Computed values

Formula  Symmetry  Functional  Calculated band gap of the insulating spin channel [eV]
Ni₂Fe₃Sn(PO₄)₆  R3, No. 146  r²SCAN  2.04
spinel LiV₂O₄  -  r²SCAN  2.91
GdFeO3-type BiMnO₃  -  r²SCAN  2.69
Ba₂Cu₂CrF₁₂  P1̄, No. 2  r²SCAN  4.47
NiPtIrO₆  P3̄1c, No. 163  r²SCAN  1.68